Crystal, Symmetry, Functional, Result
monoclinic lithium aluminum chromium oxide (Li₄AlCrO₆), C2, r²SCAN+U, Cr magnetic moment 1.00 μ_B
tetragonal Sc-Ti-Co compound Sc₄TiCo₅, P4/mmm, DFT-r2SCAN, Ti magnetic moment -0.54 μ_B
cubic rubidium lithium copper chloride (RbLi₄Cu₃Cl₁₂), Im3̄, DFT-r2SCAN, Cu magnetic moment 0.40 μ_B; Cl magnetic moment 0.05 μ_B
monoclinic nickel manganese iodide (NiMnI₆), C2/m, r²SCAN+U+rVV10, Ni magnetic moment -1.44 μ_B; Mn magnetic moment 4.24 μ_B
K3La2CeO6, C2/m, r²SCAN+U, Ce magnetic moment 0.93 μ_B
tetragonal protactinium tin nitride (PaSnN), P4/nmm, DFT-r2SCAN, Pa magnetic moment 0.39 μ_B
orthorhombic manganese tantalum vanadium oxide (MnTaV₂O₈), Cmmm, r²SCAN+U, Mn magnetic moment 3.43 μ_B; V magnetic moment 0.89 μ_B
rhombohedral rubidium plutonium niobium sulfide (Rb₃Pu₃NbS₈), R3̄m, r²SCAN+rVV10, Pu magnetic moment 4.70 μ_B; Nb magnetic moment 0.74 μ_B
Li2MnCr3O8, C2/m, r²SCAN+U, Mn magnetic moment 2.68 μ_B
tetragonal scandium molybdenum manganese boride (Sc₂MoMn₅B₂), P4/mbm, DFT-r2SCAN, Sc magnetic moment -0.35 μ_B; Mo magnetic moment -1.24 μ_B; B magnetic moment -0.26 μ_B
tetragonal Fe-Ni-Pt compound FeNi₄Pt₄, I4/mmm, DFT-r2SCAN, Fe magnetic moment 3.34 μ_B; Ni magnetic moment 0.94 μ_B; Pt magnetic moment 0.36 μ_B
hexagonal lanthanum tin selenide (La₅Sn₃Se), P6₃/mcm, DFT-r2SCAN, Sn magnetic moment -0.05 μ_B
MnRuZn2, I4/mmm, DFT-r2SCAN, Mn magnetic moment 3.79 μ_B; Ru magnetic moment 0.80 μ_B; Zn magnetic moment -0.05 μ_B
rhombohedral cesium scandium neptunium sulfide (Cs₄ScNp₃S₈), R3̄m, r²SCAN+rVV10, Sc magnetic moment 0.06 μ_B; Np magnetic moment 3.63 μ_B
cubic lanthanum copper manganese oxide (La₈CuMn₇O₂₄), Pm3̄m, r²SCAN+U, Cu magnetic moment -0.61 μ_B
ScFeNiP2, I-4m2, DFT-r2SCAN, Fe magnetic moment 1.45 μ_B; Ni magnetic moment 0.23 μ_B